- clean ruthenium (0001) versus OH-terminated amorphous Ta2O5 (4.7 OH/nm²), initial uptake of tricarbonyl(trimethylenemethane)ruthenium after the inhibitor bis(dimethylamino)dimethylsilane (100 Pa; a layer with a one-molecule gap in each cell wherever it stays), 10 Pa precursor partial pressure: transition-state theory on r2SCAN+rVV10 (no better than guessing on published processes) (remark: this method missed its lab check on sticking probabilities; first steps on ideal surfaces, not a film's selectivity; one patch of a glass that a learned potential made; the limits are for a further step that takes 1 s or no time; the slab has a lower form; this approach missed its lab check on selectivity; uptake on Ru(0001) may be too high) lower estimate of log10 of the relative uptake rate, Ru(0001) vs. Ta2O5, at T = 150 °C 12.7, upper limit of log10 of the uptake rate on Ru(0001) over that on Ta2O5 at 150 °C 14.9